Computed values

Within RPBE on rescaled PBEsol geometries, an unsupported 1.8-nm-thick nanosheet with (111) faces, made of cubic Co in Fm$\bar{3}$m, #225 (9-layer slab at 300 K, current in the [10$\bar{1}$] direction) (remark: not checked against measurements; a lower magnetic state may have been missed) is found to have a ballistic conductance per width (Fermi level shifted by -0.2 eV) of 27.7 G₀/nm, a ballistic conductance per width (Fermi level shifted by -0.1 eV) of 27.5 G₀/nm, a ballistic conductance per width (Fermi level shifted by +0.1 eV) of 30.3 G₀/nm and a ballistic conductance per width (Fermi level shifted by +0.2 eV) of 31.5 G₀/nm.

Within r2SCAN+rVV10, an unsupported (011) nanosheet comprising 8 cationic layers of orthorhombic Pca21-Hf$_{0.5}$Zr$_{0.5}$O$_{2}$ (polar axis c, Hf and Zr in alternate planes, with 2 × (F⁻ added on the positive face and O replaced by F on the negative face) per 37 Å² cell, faces named by its polarization as cut) (remark: not checked against measurements; the film left that phase as it relaxed, and what it became depends on the search) is found to have a mean bond length of F bound to 2 cations (at the polarization's negative face) of 2.21 Å, a mean Bader charge of F bound to 2 cations (at the polarization's negative face) of -0.78 e, a mean bond length of O bound to 3 cations (at the polarization's negative face) of 2.11 Å and a mean Bader charge of O bound to 3 cations (at the polarization's negative face) of -1.29 e.

the splitting of the silicon–oxygen bond in SiH$_{3}$-OH by the joint action of HF and the H$_{3}$O⁺ cation in water (3 additional explicit water molecules, 1 M preassociated etchant, associative pathway) was studied in r2SCAN-D4/SMD//B3LYP-D4 (remark: this method missed its lab check; the change with temperature is unreliable), where its log10 of the Eyring rate per bond in s⁻¹ (80 °C, 1 mol/L of preassociated etchant) equals 5.0.

Within ωB97M-V//ωB97X-D3(BJ), the gas-phase dissociative ionization e⁻ + YOBr → YO + Br⁺ + 2 e⁻ (remark: not checked against measurements) is found to have a thermochemical threshold energy at 0 K of 15.83 eV.

Within ωB97X-D3(BJ), gaseous FeOBr2⁻ (sextet, anion of: dibromooxoiron) is found to have a harmonic wavenumber (mode 1 of 6 in ascending order) of 70 cm-1, a harmonic wavenumber (mode 2 of 6 in ascending order) of 126 cm-1, a harmonic wavenumber (mode 3 of 6 in ascending order) of 141 cm-1, a harmonic wavenumber (mode 4 of 6 in ascending order) of 226 cm-1, a harmonic wavenumber (mode 5 of 6 in ascending order) of 280 cm-1 and a harmonic wavenumber (mode 6 of 6 in ascending order) of 875 cm-1.

the gas-phase DEA channel GaCl$_{2}$(OSiH$_{3}$) + e⁻ → GaCl$_{2}$ + SiH$_{3}$O⁻ was studied in ωB97M-V//ωB97X-D3(BJ) (remark: not checked against measurements), where its thermochemical threshold energy at 0 K equals 1.18 eV.

The reaction PCl3 → PCl2* + Cl* (opening one of the surface's Si-Si bonds) on Si(100)-2×1:Cl, with a single Cl on every dimer atom (1.18 nm² surface unit cell, gas-phase pressure of 10 Pa) was studied in transition-state theory on HSE06-D3(BJ)//r2SCAN+rVV10 (remark: r2SCAN+rVV10 missed its lab check on sticking probabilities; the product can fall back, so it assumes a further step that takes 1 s), where its log10 of the net rate per site in s⁻¹, ignoring competing reactions (150 °C) equals -25.7, its log10 of the net rate per site in s⁻¹, ignoring competing reactions (250 °C) equals -23.3, its log10 of the net rate per site in s⁻¹, ignoring competing reactions (350 °C) equals -21.7 and its log10 of the net rate per site in s⁻¹, ignoring competing reactions (450 °C) equals -20.5.

Within HSE06 on r2SCAN geometries, an O atom (bonded to 1 Ga and 3 Zn; 2.90 Å from the defect) at an O vacancy holding one H (charge -1; as H on metal; the missing O was bonded to 3 In and 1 Zn; nearest metals Zn at 1.7 Å, In at 2.0 Å, In at 2.3 Å, In at 2.3 Å and Zn at 3.0 Å) in a-InGaZnO$_{4}$ (remark: such values missed their lab check; a learned potential made the glass; it may ionize in a larger cell; metals trap two of the electrons, and in HSE06 such forms are almost never as stable as charge +1) is found to have a quadrupole coupling C_Q of ¹⁷O of 2.29 MHz.

Within transition-state theory with Eckart tunneling on PBE0-D3(BJ)//ωB97X-D3(BJ), the gas-phase ligand exchange GeCl4 + Si2H6 → GeHCl3 + SiH3SiH2Cl (remark: not checked against measurements) is found to have a log10 of the rate constant in cm³ molecule⁻¹ s⁻¹ (100 °C, high-pressure limit) of -35.6, a log10 of the rate constant in cm³ molecule⁻¹ s⁻¹ (200 °C, high-pressure limit) of -30.9, a log10 of the rate constant in cm³ molecule⁻¹ s⁻¹ (300 °C, high-pressure limit) of -27.9 and a log10 of the rate constant in cm³ molecule⁻¹ s⁻¹ (400 °C, high-pressure limit) of -25.7.

Within ωB97M-V//r2SCAN+rVV10, the reaction [C4H9S]* + Hf(OtBu)4 → OtBu* + [C4H9S]Hf(OtBu)3 (Hf(OtBu)4 = tetrakis(tert-butoxo)hafnium) at a full inhibitor layer of butanethiol (bound by BuSH + OH* → C4H9S* + H2O; 3.3 per nm²) on a-HfO$_{2}$ (6.7 OH/nm²) (1.19 nm² surface unit cell) (remark: not checked against measurements; one patch of a glass that a learned potential made) is found to have a reaction energy (from the separated reactants to the adsorbed products) of -0.75 eV.

Within r2SCAN+rVV10, a Si atom (bonded to 2 F, and to 2 Ni of the surface) of intact adsorbed SiF2 on clean NiAl(110) slab (adsorbed at an areal density of 1.08/nm²) is found to have a bond length Si-F of 1.60 Å, a bond length Si-Ni (to the surface) of 2.24 Å and a height above the adsorbate-free surface's top heavy atom of 1.7 Å.

An O atom (bonded to 2 In, 1 Ga and 1 Zn at 1.97 to 2.27 Å) in amorphous In-Ga-Zn oxide (In:Ga:Zn = 3:1:1) (defect-free, quenched sample 1) was studied in HSE06 on r2SCAN geometries (remark: such values missed their lab check; a learned potential made the glass), where its quadrupole coupling C_Q of ¹⁷O equals 1.20 MHz.

Within PBE0-D3(BJ), the gas-phase reaction SnH3(tBu) → SnH3 + tBu is found to have a Sn-C distance to the leaving ligand in the reactant of 2.176 Å, a total Wiberg-Mayer bond order to the leaving ligand of 0.85, a relaxed force constant of the bond that breaks of 189 N/m, a Bader charge on the leaving ligand in the reactant of -0.32 e and an electronic dissociation energy to unrelaxed fragments of 276 kJ/mol.

Within B2GP-PLYP-D3(BJ)//ωB97X-D3(BJ), gaseous WO2Me (name: methyldioxotungsten) (remark: not checked against measurements) is found to have a vertical ionization energy of 8.88 eV, an adiabatic ionization energy of 8.39 eV, a vertical electron affinity of 1.63 eV, an adiabatic electron affinity of 1.86 eV and an anion vertical detachment energy of 2.12 eV.

The reaction P-O + H2 → P-H + H-O of one molecule with one P-O bond in glassy phosphosilicate network of composition Si$_{32}$P$_{4}$O$_{74}$ with 0.125 P atoms per Si (at one 1.55 Å bond of the attacked PO4 unit, selected for low transition-state energy, the leaving O bridging 1 P and 1 Si at an angle of 147°) was studied in PBE0-D3(BJ) on r2SCAN+rVV10 geometries (remark: the glass is a bond-switching model; the highest of 2 saddles; the H passes by way of another atom; a higher saddle may lie on the way), where its calculated gap of the cell at Γ (at the transition state) equals 6.07 eV.

An isolated [100] nanowire with a diameter of 1.47 nm, made of cubic IrAl in Pm$\bar{3}$m, #221 (38 atoms per unit cell, composition Al$_{19}$Ir$_{19}$) was studied in PBEsol on rescaled r2SCAN geometries (remark: not checked against measurements), where its excess energy over the bulk crystal (0 K) equals 0.605 eV/atom and its excess energy per nominal surface area (0 K) equals 2.67 J/m².

Within r2SCAN + spin-orbit coupling + Boltzmann transport with a constant relaxation time, cubic InTe in Fm$\bar{3}$m, #225 (r²SCAN geometry) (remark: the same calculation in r2SCAN missed its lab check on Hall coefficients for a constant mean free path; without dispersion, so weakly bound layers or chains may lie too far apart) is found to have an ordinary weak-field Hall coefficient at 295 K (negative if electron-like) of -3.80 ×10⁻¹⁰ m³/C.

the reaction Mo((CH3)3CN)2(N(CH3)2)2(g) + 4 Si2Cl6(g) → MoSi2(s) + 6 SiCl4(g) + 2 CH3C(CH2)CH3(g) + 4 HCN(g) + 5 H2(g) was studied in ωB97M-V with measured sublimation enthalpies and rev-vdW-DF2's formation energy of the solid (remark: this method missed its lab check), where its reaction enthalpy at 298 K equals 3.55 eV.

The etch step (*O)2SiF2 + HCl(g) + H2O(g) → (*O)SiClF2 + *OH + H2O(g) (HCl breaking the Si-O back bond, with H2O as the proton's relay) on α-quartz SiO$_{2}$(0001) surface with 9.7 geminal OH groups per nm² (1.44 nm² supercell) was studied in HSE06-D3(BJ)//r2SCAN+rVV10 with a ωB97M-V cluster correction (remark: not checked against measurements), where its reaction energy (from the separated reactants to the separated products) equals 0.69 eV and its reaction energy (from the separated reactants to the adsorbed products, before desorption) equals 0.12 eV.

the uncharged aqueous species [Pb(C$_{2}$O$_{4}$)(H$_{2}$O)$_{2}$] (distorted seesaw, singlet, ligand bound by 2 carboxyl O; ligand, in any protonation state: oxalate) was studied in ωB97M-V/SMD//B3LYP-D4 with no outer waters, where its HOMO energy equals -9.737 eV, its LUMO energy (may be a diffuse state) equals 0.544 eV, its continuum solvation energy equals -279.8 kJ/mol and its dipole moment equals 24.29 D.

Within ωB97M(2)//PBE0-D3(BJ), the gas-phase reaction Co(CO)2(NO)(NH3) → Co(CO)2(NO) + NH3 (remark: this method missed its lab check) is found to have a bond dissociation enthalpy at 298 K of 127.5 kJ/mol.

Within scalar-relativistic r2SCAN, an isolated pair of neutral He and Sb atoms (lowest electronic state found, classical scattering by the repulsive part of the potential, Sb striking He at rest, by laboratory energy) (remark: not checked against measurements) is found to have a nuclear stopping cross section (at 3142 eV) of 352 eV Å², a nuclear stopping cross section (at 9426 eV) of 523 eV Å², a nuclear stopping cross section (at 31420 eV) of 704 eV Å² and a nuclear stopping cross section (at 94261 eV) of 784 eV Å².

tetragonal LaPd$_{2}$Si$_{2}$ in I4/mmm, #139 (single-crystalline, specularity parameter p = 0, average over crystal orientations) was studied in RPBE + a Boltzmann size-effect model (remark: not checked against measurements; its bulk resistivity comes from a calculation that missed its lab check), where its thin-film resistivity at 295 K (5 nm thick) equals 35.6 μΩ cm, its thin-film resistivity at 295 K (10 nm thick) equals 28.6 μΩ cm, its thin-film resistivity at 295 K (20 nm thick) equals 24.9 μΩ cm and its thin-film resistivity at 295 K (50 nm thick) equals 22.8 μΩ cm.

Within harmonic transition-state theory on RPBE//rev-vdW-DF2, the reaction dmbd* + O* → CH3C(CH)C(CH2)CH3* + OH* on Ru(10-15) (dmbd: 2,3-dimethylbutadiene) is found to have a log10 of the forward rate constant in s⁻¹ (200 °C, per site at unit coverages) of -8.2, a log10 of the forward rate constant in s⁻¹ (300 °C, per site at unit coverages) of -4.6, a log10 of the forward rate constant in s⁻¹ (400 °C, per site at unit coverages) of -2.1 and a log10 of the backward rate constant in s⁻¹ (300 °C, per site at unit coverages) of 1.7.